Q: What does r2SCAN+rVV10 give for C12H14CaN4O8 (C2/c)?
A: The minimum oxygen–hydrogen bond distance d_min is 0.99 Å, the minimum carbon–hydrogen bond distance d_min is 1.08 Å, the minimum oxygen–nitrogen bond distance d_min is 1.25 Å, the minimum carbon–nitrogen bond distance d_min is 1.34 Å and the minimum calcium–oxygen bond distance d_min is 2.35 Å.

Task: estimate the DFT-r2SCAN result for triclinic AmB2O4Cl (P-1).
Answer: minimum boron–oxygen bond distance d_min 1.32 Å, minimum americium–oxygen bond distance d_min 2.37 Å and minimum boron–chlorine bond distance d_min 2.79 Å

Q: What does DFT-r2SCAN give for monoclinic PbHg2O4 (lead mercury oxide) (C2/m)?
A: The minimum mercury–oxygen bond distance d_min is 2.03 Å and the minimum lead–oxygen bond distance d_min is 2.12 Å.

Task: estimate the DFT-r2SCAN result for TlGa(SeO4)2 (C2/m).
Answer: minimum selenium–oxygen bond distance d_min 1.62 Å, minimum gallium–oxygen bond distance d_min 1.94 Å and minimum thallium–oxygen bond distance d_min 2.92 Å

Task: estimate the r2SCAN+rVV10 result for orthorhombic intermetallic Cs2LiYBi2 (Ibam).
Answer: minimum yttrium–bismuth bond distance d_min 3.08 Å, minimum lithium–bismuth bond distance d_min 3.10 Å and minimum cesium–bismuth bond distance d_min 3.85 Å

Task: estimate the DFT-r2SCAN result for orthorhombic intermetallic MgCoIn (Pmmm).
Answer: minimum cobalt–indium bond distance d_min 2.61 Å and minimum magnesium–cobalt bond distance d_min 2.70 Å

Q: What does r2SCAN+U give for monoclinic Co2V2O7 (cobalt vanadium oxide) (C2/m)?
A: The minimum vanadium–oxygen bond distance d_min is 1.70 Å and the minimum cobalt–oxygen bond distance d_min is 2.05 Å.

Q: What does r2SCAN+rVV10 give for monoclinic BaPTe3 (P2_1/c)?
A: The nearest-neighbour spacing d(P–P) is 2.27 Å, the minimum phosphorus–tellurium bond distance d_min is 2.43 Å and the minimum barium–tellurium bond distance d_min is 3.56 Å.

Task: estimate the DFT-r2SCAN result for CuAu2Te4 (C2/m).
Answer: minimum copper–gold bond distance d_min 2.73 Å, minimum copper–tellurium bond distance d_min 2.76 Å and minimum gold–tellurium bond distance d_min 2.82 Å

Q: What does DFT-r2SCAN give for orthorhombic Th2H2Se3 (Immm)?
A: The minimum thorium–hydrogen bond distance d_min is 2.19 Å, the minimum hydrogen–selenium bond distance d_min is 2.83 Å and the minimum thorium–selenium bond distance d_min is 3.02 Å.

Task: estimate the DFT-r2SCAN result for monoclinic Ba7Au4P (barium gold phosphide) (Cm).
Answer: minimum barium–phosphorus bond distance d_min 3.16 Å and minimum barium–gold bond distance d_min 3.25 Å

Task: estimate the r2SCAN+rVV10 result for Sn2TeSe (Pmc21).
Answer: minimum tin–selenium bond distance d_min 2.73 Å and minimum tin–tellurium bond distance d_min 2.96 Å

Task: estimate the DFT-r2SCAN result for monoclinic intermetallic Sr4IrSn (C2/c).
Answer: minimum strontium–iridium bond distance d_min 3.10 Å and minimum strontium–tin bond distance d_min 3.42 Å

Q: What does r2SCAN+rVV10 give for monoclinic Na3La2UTe6 (sodium lanthanum uranium telluride) (C2/m)?
A: The minimum uranium–tellurium bond distance d_min is 3.18 Å, the minimum lanthanum–tellurium bond distance d_min is 3.22 Å and the minimum sodium–tellurium bond distance d_min is 3.24 Å.

Q: What does DFT-r2SCAN give for orthorhombic intermetallic VCoNi14 (Amm2)?
A: The minimum cobalt–nickel bond distance d_min is 2.45 Å, the nearest-neighbour spacing d(Ni–Ni) is 2.45 Å and the minimum vanadium–nickel bond distance d_min is 2.46 Å.

Task: estimate the DFT-r2SCAN result for Zr2Nb (P4/nmm).
Answer: nearest-neighbour spacing d(Nb–Nb) 2.78 Å, minimum zirconium–niobium bond distance d_min 3.01 Å and nearest-neighbour spacing d(Zr–Zr) 3.17 Å

Q: What does DFT-r2SCAN give for monoclinic KAuS2O8 (C2/c)?
A: The minimum sulfur–oxygen bond distance d_min is 1.43 Å, the minimum gold–oxygen bond distance d_min is 2.00 Å and the minimum potassium–oxygen bond distance d_min is 2.76 Å.

Q: What does r2SCAN+rVV10 give for monoclinic C28H20CoN8O12 (C2)?
A: The minimum carbon–hydrogen bond distance d_min is 1.08 Å, the minimum oxygen–nitrogen bond distance d_min is 1.22 Å, the minimum carbon–oxygen bond distance d_min is 1.26 Å, the minimum carbon–nitrogen bond distance d_min is 1.32 Å, the nearest-neighbour spacing d(C–C) is 1.37 Å and the minimum cobalt–nitrogen bond distance d_min is 2.03 Å.

Task: estimate the DFT-r2SCAN result for tetragonal intermetallic Ta5Mn4Ni (P4/mmm).
Answer: minimum tantalum–manganese bond distance d_min 2.62 Å and minimum tantalum–nickel bond distance d_min 2.65 Å

Q: What does DFT-r2SCAN give for monoclinic LaCe2YN4 (lanthanum cerium yttrium nitride) (P2/m)?
A: The minimum cerium–nitrogen bond distance d_min is 2.47 Å, the minimum yttrium–nitrogen bond distance d_min is 2.51 Å and the minimum lanthanum–nitrogen bond distance d_min is 2.60 Å.

Q: What does r2SCAN+rVV10 give for monoclinic C6H12O4 (P2/c)?
A: The minimum carbon–hydrogen bond distance d_min is 1.09 Å and the minimum carbon–oxygen bond distance d_min is 1.43 Å.

Task: estimate the DFT-r2SCAN result for tetragonal CrNi14Ge (chromium nickel germanide) (P4/mmm).
Answer: nearest-neighbour spacing d(Ni–Ni) 2.46 Å, minimum chromium–nickel bond distance d_min 2.48 Å and minimum nickel–germanium bond distance d_min 2.48 Å

Q: What does DFT-r2SCAN give for tetragonal intermetallic MoCo2Zn (P4/mmm)?
A: The minimum cobalt–zinc bond distance d_min is 2.53 Å and the minimum molybdenum–cobalt bond distance d_min is 2.58 Å.

Q: What does DFT-r2SCAN give for W2Si (Fddd)?
A: The nearest-neighbour spacing d(Si–Si) is 2.44 Å and the minimum tungsten–silicon bond distance d_min is 2.53 Å.

Q: What does r2SCAN+rVV10 give for Bi5O7I (C2/m)?
A: The minimum bismuth–oxygen bond distance d_min is 2.07 Å and the minimum oxygen–iodine bond distance d_min is 3.63 Å.

Task: estimate the DFT-r2SCAN result for PtAu8 (I4/mmm).
Answer: minimum platinum–gold bond distance d_min 2.82 Å and nearest-neighbour spacing d(Au–Au) 2.84 Å

Q: What does r2SCAN+rVV10 give for Pb2CuO2IBr (Cm)?
A: The minimum copper–oxygen bond distance d_min is 1.89 Å, the minimum lead–oxygen bond distance d_min is 2.33 Å, the minimum copper–bromine bond distance d_min is 2.78 Å and the minimum copper–iodine bond distance d_min is 2.97 Å.

Task: estimate the DFT-r2SCAN result for tetragonal La2Pt4InSb3 (lanthanum platinum indium antimonide) (P-4m2).
Answer: minimum platinum–antimony bond distance d_min 2.59 Å, minimum platinum–indium bond distance d_min 2.69 Å and minimum lanthanum–platinum bond distance d_min 3.43 Å

Q: What does r2SCAN+rVV10 give for tetragonal Ca8AuSb5 (calcium gold antimonide) (I-4)?
A: The minimum calcium–antimony bond distance d_min is 3.11 Å and the minimum calcium–gold bond distance d_min is 3.19 Å.

Q: What does DFT-r2SCAN give for tetragonal CdPa2NpO8 (cadmium protactinium neptunium oxide) (I-4m2)?
A: The minimum protactinium–oxygen bond distance d_min is 2.29 Å, the minimum neptunium–oxygen bond distance d_min is 2.34 Å and the minimum cadmium–oxygen bond distance d_min is 2.41 Å.

Task: estimate the DFT-r2SCAN result for tetragonal Co8Si (cobalt silicide) (I4/mmm).
Answer: nearest-neighbour spacing d(Co–Co) 2.44 Å and minimum cobalt–silicon bond distance d_min 2.50 Å

Task: estimate the r2SCAN+rVV10 result for monoclinic FrPd2Cl8 (francium palladium chloride) (P2/m).
Answer: minimum palladium–chlorine bond distance d_min 2.29 Å and minimum francium–chlorine bond distance d_min 3.55 Å